First-principles data

Compound; Symmetry; System; Functional; Remark; Result
Na2BiInSe4; P2/m; neutral point defect Na_In, 32-atom cell; HSE; -; "calculated largest gap near EF 1.711 eV; calculated highest occupied to lowest unoccupied eigenvalue gap 0.000 eV"
Ga3Al4As7; Cm; neutral point defect V_As (site 6 of 7), 28-atom cell; HSE; -; "calculated largest gap near EF 0.626 eV; calculated highest occupied to lowest unoccupied eigenvalue gap 0.000 eV"
Ti2GaC; R3m; -; HSE; -; DOS near EF (about ±0.4 eV) 0.256 states/eV per atom
SrAgTaS4; P2_1/m; -; rev-vdW-DF2; doubtful: it includes the strain energy of another functional's geometry; formation energy from the elements -1.17 eV per atom
Fr8Hg2As3P; Pm; -; r²SCAN; -; average volume per atom 49.5 Å³/atom
ScHfIrCu; F-43m; -; GGA-PBEsol; -; calculated band gap 0.00 eV
La6Pd13Zn4; Im-3m; point defect Pt_Pd (6-fold site), 1 in 26; HISS; -; DOS near EF (about ±0.4 eV) 0.315 states/eV per atom
Hf3NbC4; Cmmm; point defect O_C (next to 4 Hf and 2 Nb), 1 in 16; GGA-PBEsol; -; substitution energy -3.48 eV
Ti2NbAl9; C2/m; Ge substituting for Al (site 2 of 5), 1 in 27; r²SCAN; -; DOS near EF (about ±0.4 eV) 0.311 states/eV per atom
Ti2NbCN2; I4/mmm; (110) surface, 8.6 Å film; HSE; -; work function φ 2.98 eV
Ag12CuAu; Cmmm; -; BEEF-vdW; doubtful: it includes the strain energy of another functional's geometry; mixing enthalpy with respect to I4/mmm Ag6Cu and I4/mmm Ag6Au -0.312 meV/atom
KLi2SbSe4 (100) surface; I-42m; 3.5 Å film; HSE; -; calculated band gap 2.86 eV
anti-ThCr2Si2-type La2BiO2; -; point defect Pd_Bi, 1 in 5; r²SCAN; -; DOS near EF (about ±0.4 eV) 0.188 states/eV per atom
Hf2TiSe3Te3; P3m1; -; rMS-RPBEl; doubtful; DOS near EF (about ±0.4 eV) 0.259 states/eV per atom
Sn3Si4Ge7; R3; neutral point defect V_Si (site 1 of 2), 28-atom cell; HLE16; doubtful: the moment doesn't fit the electron count, so bands are partly filled on this k-mesh; "total spin moment per cell 0.907 μB; highest spin moment of any atom 0.309 μB"
inverse Heusler Fe2CoSi (110) surface; -; 3.9 Å film; r2SCAN+rVV10; -; magnetic moment 1.79 μB per atom